Calculated properties

FeNi4Ge3 (P4/mmm)
functional: rev-vdW-DF2
remark: doubtful: it includes the strain energy of another functional's geometry
enthalpy of formation: -0.07 eV per atom